Simulation summary

## orthorhombic Al2 C35 O1 Si34 [Pmm2, no. 25]
derived from HSE06, and from the study of doping limits (r2SCAN, against HSE06's band edges) results
span between the two doping limits: 0.44 eV

## tetragonal Ga3 Li2 Mg6 Na1 Te12 [I4̄2m, no. 121]
derived from HSE06, and from the study of doping limits (r2SCAN+rVV10, against HSE06's band edges) results
span between the two doping limits: 0.61 eV

## Li2MgSiTe4 [Pc]
derived from HSE06, and from the study of doping limits (r2SCAN, against HSE06's band edges) results
span between the two doping limits: 0.70 eV

## monoclinic Ag1 Cl2 S1 Sc1 [P2₁/m, no. 11]
derived from HSE06, and from the study of doping limits (r2SCAN+rVV10, against HSE06's band edges) results
span between the two doping limits: 0.83 eV

## tetragonal Ga1 Li1 Mg2 Te4 [I4̄2m, no. 121]
derived from HSE06, and from the study of doping limits (r2SCAN+rVV10, against HSE06's band edges) results
span between the two doping limits: 0.94 eV

## monoclinic Al3 Li3 Se4 Si1 Te4 [P2, no. 3]
derived from HSE06, and from the study of doping limits (r2SCAN+rVV10, against HSE06's band edges) results
span between the two doping limits: 0.72 eV

## orthorhombic Li2 Mg1 Se4 Sn1 [Pmn2₁, no. 31]
derived from HSE06, and from the study of doping limits (r2SCAN+rVV10, against HSE06's band edges) results
span between the two doping limits: 1.11 eV

## monoclinic Ga1 O12 Ti3 Tl9 [Pm, no. 6]
derived from HSE06, and from the study of doping limits (r2SCAN, against HSE06's band edges) results
span between the two doping limits: 0.36 eV

## cubic K1 Si1 Te1 [Fm3̄, no. 202]
derived from HSE06, and from the study of doping limits (r2SCAN+rVV10, against HSE06's band edges) results
span between the two doping limits: 1.47 eV

## tetragonal Ga2 Ge1 Mg1 P4 [I4̄2m, no. 121]
derived from HSE06, and from the study of doping limits (r2SCAN, against HSE06's band edges) results
span between the two doping limits: 0.52 eV

## tetragonal Ga3 Li1 Mg3 Te8 [P4̄, no. 81]
derived from HSE06, and from the study of doping limits (r2SCAN, against HSE06's band edges) results
span between the two doping limits: 0.68 eV

## antiperovskite Sr₃SnO
derived from HSE06, and from the study of doping limits (r2SCAN+rVV10, against HSE06's band edges) results
span between the two doping limits: 2.06 eV

## tetragonal Li2 Se4 Sn1 Zn1 [I4̄, no. 82]
derived from HSE06, and from the study of doping limits (r2SCAN+rVV10, against HSE06's band edges) results
span between the two doping limits: 1.24 eV

## cubic K6 Mg1 Si8 [Pa3̄, no. 205]
derived from HSE06, and from the study of doping limits (r2SCAN, against HSE06's band edges) results
span between the two doping limits: 0.69 eV

## cubic As2 Hg3 Se6 [I4̄3m, no. 217]
derived from HSE06, and from the study of doping limits (r2SCAN+rVV10, against HSE06's band edges) results
span between the two doping limits: 1.62 eV

## rhombohedral sodium metathioantimonite [R3̄, no. 148]
derived from HSE06, and from the study of doping limits (r2SCAN, against HSE06's band edges) results
span between the two doping limits: 0.62 eV